Calculations on NbWB (space group Cmcm) with DFT-PBEsol yield a density of states within about 0.2 eV of the Fermi level of 0.323 states/eV per atom, a shear modulus (Hill average) of 180.9 GPa, a Young's modulus (Hill average) of 451.0 GPa, a Poisson's ratio (Hill average) of 0.246, a longitudinal speed of sound in a polycrystal of 6.552 km/s and a transverse speed of sound in a polycrystal of 3.801 km/s.
Calculations on HfZr2TiN4 (space group C2/m, #12) with DFT-r2SCAN yield a density of states within about 0.2 eV of the Fermi level of 0.362 states/eV per atom.
Calculations on BaZn2Bi2 (space group P-3m1, #164) with DFT-PBEsol yield a density of states within about 0.2 eV of the Fermi level of 0.088 states/eV per atom, an elastic constant C11 of 70.89 GPa, an elastic constant C12 of 24.15 GPa, an elastic constant C13 of 26.55 GPa, an elastic constant C33 of 61.36 GPa and an elastic constant C44 of -11.51 GPa.
With optPBE-vdW, we obtain for the Ta5WC6(110) surface (space group C2/m, #12) (8.9 Å film) a density of states within about 0.2 eV of the Fermi level of 0.421 states/eV per atom.